Simulation summary

Calculations on orthorhombic HfNbO₈Zr₂ (space group Pmm2) (+1.6% uniaxial strain along [001], other dimensions held) with PBE yield an E_strain of 1.926 meV per atom and a uniaxial stress σ (positive in tension) of 3.621 GPa.